First-principles data

MoCu$_3$Co$_2$ intermetallic (P$\bar{6}$m2, hexagonal), using the MoRu$_3$Co$_2$ cell parameters; DFT (PBEsol); avg. NN distance r$_{NN}$ 2.540 Å; mean distance between the copper site and the 12 closest atoms 2.624 Å
NpNi2 (R-3m), +1.5% uniaxial strain along [0001], other dimensions held; DFT (PBEsol); avg. NN distance r$_{NN}$ 2.578 Å; shortest Ni–neighbor distance in the first coordination shell 2.433 Å; maximum first-shell bond length around nickel 2.486 Å
sodium silver thallium sulfide Na$_2$AgTl$_3$S$_6$ (C2/m, monoclinic), ε$_{biax}$ = +2.25% in the (001) plane, all other strains zero; HSE06 hybrid DFT; avg. NN distance r$_{NN}$ 2.703 Å; shortest Na–neighbor distance in the first coordination shell 2.871 Å; maximum first-shell bond length around sodium 3.015 Å
ordered Ge$_{1.5}$Si$_{1.5}$C$_2$ (Imm2, orthorhombic), sheared by +1.5% between the [010] and [100] axes; r2SCAN meta-GGA; avg. NN distance r$_{NN}$ 1.958 Å; shortest C–neighbor distance in the first coordination shell 1.924 Å; maximum first-shell bond length around carbon 2.009 Å
zirconium telluride Zr$_3$Te$_2$ (I4/mmm, tetragonal), ε$_{biax}$ = +3% in the (001) plane, all other strains zero; r2SCAN+D3(BJ); avg. NN distance r$_{NN}$ 2.983 Å; shortest Te–neighbor distance in the first coordination shell 2.979 Å; maximum first-shell bond length around tellurium 2.990 Å
TiS$_3$ (titanium trisulfide) (P2$_1$/m, monoclinic), sheared by +4.5% between the [010] and [001] axes; HSE06+D3; avg. NN distance r$_{NN}$ 2.224 Å; shortest S–neighbor distance in the first coordination shell 2.013 Å; maximum first-shell bond length around sulfur 2.631 Å
cubic zinc selenide, sheared by +1.2% between the [110] and [001] axes; HSE06 hybrid DFT; avg. NN distance r$_{NN}$ 2.463 Å; shortest Zn–neighbor distance in the first coordination shell 2.463 Å; maximum first-shell bond length around zinc 2.472 Å
MnCo$_5$Ga$_2$ intermetallic (I4/mmm, tetragonal), ε$_{biax}$ = +2% in the (110) plane, all other strains zero; DFT (PBEsol); avg. NN distance r$_{NN}$ 2.470 Å; shortest Ga–neighbor distance in the first coordination shell 2.517 Å; maximum first-shell bond length around gallium 2.518 Å
yttrium lead carbide Y$_2$PbC (P6$_3$/mmc, hexagonal), using the Y$_2$SnC cell parameters; r2SCAN meta-GGA; avg. NN distance r$_{NN}$ 2.699 Å; mean distance between the lead site and the 12 closest atoms 3.490 Å
Ga$_2$Si$_2$O$_7$ (C2/m, monoclinic), -3.6% strain along [001], no Poisson relaxation; r2SCAN meta-GGA; avg. NN distance r$_{NN}$ 1.662 Å; shortest Si–neighbor distance in the first coordination shell 1.578 Å; maximum first-shell bond length around silicon 1.621 Å
Ge$_3$S$_4$Se$_2$, two-dimensional (2D) nanosheet, using the Sn$_3$S$_4$Se$_2$ cell parameters; DFT (PBEsol); avg. NN distance r$_{NN}$ 2.491 Å; separation of the outermost nuclei along the surface normal 2.938 Å; mean distance between the germanium site and the 6 closest atoms 2.531 Å
Hf2OCl5 (I4/mmm), +2% biaxial strain in the (001) plane, other dimensions held; r2SCAN meta-GGA; avg. NN distance r$_{NN}$ 2.312 Å; shortest O–neighbor distance in the first coordination shell 1.934 Å; maximum first-shell bond length around oxygen 1.934 Å
calcium tin chloride CaSnCl$_4$ (C2/m, monoclinic), using the CaSnBr$_4$ cell parameters; rev-vdW-DF2; avg. NN distance r$_{NN}$ 2.805 Å; mean distance between the chlorine site and the 3 closest atoms 2.845 Å
TiRb$_2$ClBr$_5$ (I4mm, tetragonal), using the Rb$_2$ZrClBr$_5$ cell parameters; HSE06 hybrid DFT; avg. NN distance r$_{NN}$ 2.762 Å; mean distance between the titanium site and the 6 closest atoms 2.483 Å
copper niobium oxide CuNbO$_3$ (C2/m, monoclinic), +1.5% strain along [001], no Poisson relaxation; r2SCAN meta-GGA; avg. NN distance r$_{NN}$ 1.851 Å; shortest Cu–neighbor distance in the first coordination shell 1.805 Å; maximum first-shell bond length around copper 1.888 Å
C$_4$H$_{12}$Br$_4$FeP (F$\bar{4}$3m, cubic), ε$_{biax}$ = +2% in the (001) plane, all other strains zero; r2SCAN+D3(BJ); avg. NN distance r$_{NN}$ 1.408 Å; shortest C–neighbor distance in the first coordination shell 1.090 Å; maximum first-shell bond length around carbon 1.090 Å